Calculated properties

According to DFT-r2SCAN, a complex of substitutional Cl on the C site and substitutional Mg on the Si site in 4H-SiC (P6_3mc) (lowest-energy configuration for each charge state) (remark: its two charges lie on unlike sites or axes; not checked against measurements) has a (0/+) thermodynamic transition level above the valence band edge of 1.89 eV, a pressure derivative of the (+1/0) level position above the valence-band maximum of 8 meV/GPa and a pressure coefficient of the energy separation from the (+1/0) level up to the CBM of -6 meV/GPa.

According to DFT-HSE06, substitutional N on the O site in rhombohedral perovskite LaAlO3 (total spin moment of 1 μB in the +4 charge state and 0 μB in the +3 charge state) (remark: it has rearranged away from the named sites) has a (3+/4+) thermodynamic transition level above the valence band edge of 0.50 eV and a (3+/4+) thermodynamic transition level below the conduction band edge of 4.97 eV.